First-principles data

MACE-MPA-0 (machine-learned potential) run on ordered Ba0.5Sr0.5In2O4 in Pm finished: formation energy per atom = -2.1 eV atom⁻¹
rSCAN run on ordered AlAs0.5Sb0.5 in P-4m2 finished: formation energy per atom = -0.4 eV atom⁻¹
HSE06 run on Pt3Cu2 in P-3m1 finished: formation energy per atom = -0.2 eV atom⁻¹
r2SCAN run on Ti4ZrC4 in I4/m finished: formation energy per atom = -1.0 eV atom⁻¹